First-principles data

Task: estimate the ωB97X-D3(BJ) result for the protonolysis reaction ZrCl₄ + CH₃C(O)OH → Zr(CH₃C(O)O)Cl₃ + HCl in the gas phase.
Answer: activation entropy at 298 K and 1 bar (from separated reactants, singlet path) -162.1 J/(mol K) and zero-point contribution to the activation enthalpy (from separated reactants, singlet path) -8.1 kJ/mol

Q: What does ωB97X-D3(BJ) give for the exchange reaction GaF₃(g) + GeH₄(g) → GaHF₂(g) + GeH₃F(g)?
A: The activation entropy at 298 K and 1 bar (from separated reactants, singlet path) is -130.4 J/(mol K) and the zero-point contribution to the activation enthalpy (from separated reactants, singlet path) is 5.6 kJ/mol.

Task: estimate the ωB97X-D3(BJ) result for the gas-phase ligand exchange Cu(P(CH3)3)(acac) + AlCl3 → Cu(P(CH3)3)Cl + Al(acac)Cl2 (acac: acetylacetonate).
Answer: activation entropy at 298 K and 1 bar (from separated reactants, singlet path) -200.8 J/(mol K) and zero-point contribution to the activation enthalpy (from separated reactants, singlet path) 4.2 kJ/mol

Task: estimate the ωB97X-D3(BJ) result for the gas-phase ligand exchange MoO2(acac)2 + Al(CH3)3 → MoO2(acac)(CH3) + Al(acac)(CH3)2 (acac: acetylacetonate).
Answer: activation entropy at 298 K and 1 bar (from separated reactants, singlet path) -211.9 J/(mol K) and zero-point contribution to the activation enthalpy (from separated reactants, singlet path) 8.6 kJ/mol

Q: What does ωB97X-D3(BJ) give for the gas-phase protolysis Al(CH3)2Cl + CH3CH2OH → Al(CH3CH2O)(CH3)Cl + CH4?
A: The activation entropy at 298 K and 1 bar (from separated reactants, singlet path) is -177.8 J/(mol K) and the zero-point contribution to the activation enthalpy (from separated reactants, singlet path) is -3.0 kJ/mol.

Task: estimate the ωB97X-D3(BJ) result for the exchange reaction SnCl₄(g) + Ga(CH₃)₃(g) → Sn(CH₃)Cl₃(g) + Ga(CH₃)₂Cl(g).
Answer: activation entropy at 298 K and 1 bar (from separated reactants, singlet path) -179.1 J/(mol K) and zero-point contribution to the activation enthalpy (from separated reactants, singlet path) 7.2 kJ/mol

Q: What does ωB97X-D3(BJ) give for the gas-phase reaction Ni(CH₂CHCH₂)₂ + HBr → Ni(CH₂CHCH₂)Br + CH₃CHCH₂?
A: The activation entropy at 298 K and 1 bar (from separated reactants, singlet path) is -137.4 J/(mol K) and the zero-point contribution to the activation enthalpy (from separated reactants, singlet path) is 2.0 kJ/mol.

Task: estimate the ωB97X-D3(BJ) result for the gas-phase ligand metathesis Sb(N(CH₃)₂)3 + SiH₂Cl₂ ⟶ Sb(N(CH₃)₂)2Cl + SiH₂ClN(CH₃)₂.
Answer: activation entropy at 298 K and 1 bar (from separated reactants, singlet path) -209.3 J/(mol K) and zero-point contribution to the activation enthalpy (from separated reactants, singlet path) 10.2 kJ/mol